Simulation summary

Crystal & Space group & System & Method & Result \\
\hline
Pb2Cd2SnS5 & I4mm, #107 & (110) biaxial strain, ε = +1% & hybrid DFT (HSE06) & calculated band gap 0.7 eV \\
TiMn2Te6 & C2/m, #12 & under +4.5% shear between [010] and [001] & PBEsol+DMFT & largest long-lived d-shell local moment in the paramagnetic state 2.901 μ_B; highest instantaneous on-site magnetic moment of the d electrons 3.179 μ_B \\
Y3Mn4Ge4 & Immm & - & PET-OMat-S (machine-learned potential) & lowest optical phonon frequency at Γ (imaginary shown as negative) 90.05 cm^-1 \\
CsMg4PAs2 & P4/mmm & - & DFT-PBEsol & bulk elastic modulus 30 GPa \\